Calculated properties

| Crystal | Symmetry | System | Functional | Remark | Result |
|---|---|---|---|---|---|
| monoclinic hafnium oxide | P21/c, #14 | (Cu_i + Sr_Hf) complex, charge -1, atom: Sr with 7 O at 2.27 to 2.47 Å, part of the defect | r²SCAN ΔSCF | such values missed their lab check, which had only other elements | Sr 3d BE shift referenced to the strontium-on-hafnium defect with charge -2 0.37 eV; initial-state Sr 3d binding-energy shift with respect to the Sr_Hf defect with charge -2 0.39 eV; core-hole screening contribution to the Sr 3d binding-energy shift with respect to substitutional Sr_Hf with charge -2 -0.02 eV |
| tetragonal strontium titanate | I4/mcm, #140 | Na_Sr, charge -1, atom: Sr with 12 O at 2.65 to 2.88 Å, 3.9 Å from the defect | r²SCAN ΔSCF | such values missed their lab check, which had only other elements | Sr 3d core-level binding energy shift from the defect-free crystal 0.05 eV; initial-state component of the strontium 3d XPS chemical shift, referenced to the defect-free host 0.05 eV; final-state relaxation contribution to the Sr 3d BE shift from the perfect-lattice value 0.00 eV |